Crystal  Space group  Case  Method  Remark  Result  observed
(10-10) BaNiGe2 surface  R-3m, no. 166  11.7 Å slab  HSE06 hybrid DFT  doubtful  work function Φ 3.36 eV  -
(110) In2SbSe surface  P4/mmm, no. 123  14.8 Å slab  r2SCAN meta-GGA  -  density of states N(E) averaged over approximately EF ± 0.2 eV 0.260 states/eV per atom  -
Pd4Ge  Cmmm, no. 65  neutral H interstitial (H_i), 30-atom supercell  HSE06 hybrid DFT  -  density of states N(E) averaged over approximately EF ± 0.4 eV 0.300 states/eV per atom  -
zinc aluminate spinel  -  -  r2SCAN meta-GGA  -  cell parameter a 8.079 Å  a = 8.086 Å (spinel, X-ray diffraction)
tin disulfide  Fd-3m, no. 227  Cu substitutional on Sn (CuSn), x_Cu = 6.25%  DD-r2SCANH  -  total spin moment ms of the cell 1 μ_B; largest local magnetic moment (spin contribution) 0.256 μ_B  -
W2AlInO8  Cm  -  PET-OMat-S (machine-learned potential)  doubtful  volume 11.6 Å^3/atom  -
chalcopyrite cadmium silicon arsenide  -  Au substitutional on Cd (AuCd), 1 out of 10  DFT (PBEsol)  doubtful  substitution energy 0.86 eV  -
TaVMo8Si6  C2, no. 5  neutral Si monovacancy (v_Si) (next to 8 Mo, 1 Ta and 1 V), 32-atom supercell, referenced to the pure elements  MS-B86bl  doubtful: it includes the strain energy of another functional's geometry  defect formation energy 3.26 eV  -